Calculated properties

According to PET-MAD-S 1.6 (machine-learned potential), ordered In0.5Al0.5P0.25Sb0.75 (Pmm2) has a formation energy of -0.3 eV/atom.